Within HSE06 ΔSCF on r2SCAN+rVV10 geometries, a surface O atom (bonded to 3 Zr, and to Hf of the adsorbate; 0.3 Å below the adsorbate-free surface's top heavy atom) beside the adsorbed product of the step HfCl3* → HfCl2* + Cl* (earlier: HfCl4 dissociates at its bond to Cl) on ZrO$_2$($\bar{1}$11) (monoclinic, clean surface) (adsorbate coverage of 0.75 per nm²) (remark: its lab check passed, but had no case like this; the product may have lower forms) is found to have an O 1s binding energy (referenced to the vacuum level of the adsorbate-free surface, calibrated to one measured line) of 535.63 eV and an O 1s BE shift from the substrate signal of 0.45 eV.
GaAs (#216) (sheared along [110] on (001), cell otherwise free to relax) was studied in DFT-r2SCAN, where its frequency of the softest non-translational phonon mode in a small supercell under 24.5% shear strain (negative values denote imaginary modes) equals 1.83 THz.
An In atom (bonded to 6 O; to 5 O without the defect; 2.37 Å from the defect) at interstitial H (charge -1; as a hydroxyl; nearest metals In at 2.4 Å, In at 2.5 Å, In at 2.6 Å, Ga at 2.8 Å and In at 3.1 Å) in indium gallium oxide (amorphous, 2 In per 1 Ga) was studied in DFT-r2SCAN (remark: not checked against measurements; a learned potential made the glass; the structure isn't a minimum in HSE06; it may ionize in a larger cell; metals trap two of the electrons, and in HSE06 such forms are almost never as stable as charge +1; without the cell's charged background, about 0.2 eV higher per unit of positive charge; with the core hole its sign may differ), where its initial-state In 1s core-level binding energy shift relative to the In average in the defect-free film equals -0.54 eV and its change in the atom's initial-state In 1s binding energy on introducing the defect equals -0.22 eV.
an isolated pair of neutral S and V atoms (lowest electronic state found, relative to the separate atoms) was studied in scalar-relativistic MP2 (remark: not checked against measurements), where its two-body interaction energy at 1.3 Å separation equals 14.79 eV, its two-body interaction energy at 1.4 Å separation equals 7.521 eV, its two-body interaction energy at 1.5 Å separation equals 2.823 eV, its two-body interaction energy at 1.6 Å separation equals -0.306 eV and its two-body interaction energy at 1.8 Å separation equals -3.365 eV.
A Sc substitutional on Ti (ScTi) in rocksalt TiN was studied in DFT-PBEsol (remark: not checked against measurements), where its diagonal component of the isotropic elastic dipole tensor, P$_{11}$ = P$_{22}$ = P$_{33}$ (positive for lattice expansion) equals 5.7 eV.
An O atom (bonded to 1 In, 1 Ga and 1 Zn; 1.89 Å from the defect) at interstitial H (charge +1; as a hydroxyl; nearest metals In at 2.5 Å, Ga at 2.7 Å, In at 2.7 Å, In at 2.8 Å and In at 3.1 Å) in amorphous 2:1:1 indium-gallium-zinc oxide was studied in LAK on r2SCAN geometries (remark: such values missed their lab check; a learned potential made the glass), where its C_Q(¹⁷O) equals 3.50 MHz.
Within r2SCAN+rVV10, an adsorbed Cu3 cluster on the basal plane of monolayer 1T-SnS$_2$ (most stable of the structures adsorbed flat) is found to have a smallest Cu-Cu separation within the cluster of 2.31 Å, a minimum distance to surface S atoms of 2.16 Å, a cluster net charge from Bader analysis of 0.69 e, a μ$_{spin}$(cluster), Hirshfeld of 0.0 Bohr magnetons and a metal–support adhesion energy of the whole cluster, with the free cluster held in its adsorbed shape (positive if bound) of 3.79 eV.
A surface Si atom (bonded to 4 O; 4.9 Å below the surface's top heavy atom; one of 4 alike) of SiO$_2$(101) (α-cristobalite, OSiMe3: 2.4 nm⁻², OH: 2.4 nm⁻²) was studied in r2SCAN on r2SCAN+rVV10 geometries (remark: one of several forms of this termination), where its ground-state QTAIM charge of Si equals 3.23 e, its Bader charge of Si with the core hole (hole charge included) equals 3.50 e and its initial-state ΔBE(Si 2p3/2) range across like atoms (max − min) equals 0.05 eV.